{"formula": "triclinic ordered Mg₁.₈₇₅Hg₀.₁₂₅TaN₃", "sg": "P1", "xc": "r²SCANh", "formation energy [eV per atom]": -1.19}
{"formula": "monoclinic In8 O28 Ru1 Si7", "sg": "Cm", "xc": "B3LYP", "calculated electronic band gap [eV]": 2.58}
{"formula": "orthorhombic C1 Fe2 Si1 Sm1", "sg": "Cmcm", "case": "(001) face", "xc": "DFT-r2SCAN", "surface energy per unit area [J m-2]": 2.27}
{"formula": "orthorhombic cobalt(II) orthosilicate (Co₂SiO₄)", "sg": "Imma", "xc": "DFT-r2SCAN", "total magnetic moment per atom [μ_B/atom]": 0.00}
{"formula": "monoclinic Ag2 Cd1 S3 Si1 Te1", "sg": "Cm", "case": "In on the Si site (In(Si))", "xc": "a hydrogen-like model (on r²SCAN's band mass)", "remark": "a hydrogen-like estimate", "acceptor ionization energy [eV]": 0.11, "ionisation energy of the defect's deepest level with respect to the closer band edge [eV]": 0.11}
{"formula": "Ra2HoAsO6", "sg": "Fm-3m", "xc": "DFT-r2SCAN", "formation energy [eV per atom]": -2.76}
{"formula": "rhombohedral Cu3 S3 Te1 V1", "sg": "R3m", "xc": "DFT-r2SCAN", "elongation of the Wulff shape": 1, "flatness of the Wulff construction": 1.063}
{"formula": "triclinic As12 Ge8 P4 Ta1 Zn7", "sg": "P1", "xc": "DFT-r2SCAN", "mass per unit volume [g/cm3]": 5.25, "E_hull (compound itself excluded from the hull) [meV atom⁻¹]": 112, "E_coh per atom [eV per atom]": 3.21, "density of states at the Fermi level [per eV per atom]": 0.10}
{"formula": "orthorhombic Nb8 O14 Sr1", "sg": "Pbam", "case": "S interstitial (Sᵢ)", "xc": "DFT-r2SCAN", "partial atomic volume of a single added S atom [Å³]": 7.9, "change in total magnetic moment of the cell on adding one S atom [μ_B]": 2}
{"formula": "coesite (silicon dioxide)", "sg": "C2/c", "xc": "DFT-r2SCAN", "mass per unit volume [g/cm3]": 2.90, "E_hull (compound itself excluded from the hull) [meV atom⁻¹]": 14, "E_coh per atom [eV per atom]": 6.46, "experimental value": "density = 2270 kg/m³ (α tridymite), cohesive energy = 1853.9 kJ/mol, or 6.4049 eV per atom (coesite, 298 K, enthalpy of atomisation from thermochemical data)"}
{"formula": "monoclinic Al2 K7 Sb5", "sg": "P2₁/m", "case": "(100) face", "xc": "DFT-r2SCAN", "non-dissociative CH₄ adsorption energy with the r2SCAN functional [eV]": -0.11}
{"formula": "monoclinic Cd1 O6 Pb2 Te1", "sg": "P2₁/c", "case": "(100) face", "xc": "DD-RSH-CAM, as a correction to r²SCAN", "remark": "about 0.5 eV less on a face of like energy", "DD-RSH-CAM ionization potential of the most stable surface [eV]": 6.92, "electron affinity χ calculated with DD-RSH-CAM [eV]": 2.75}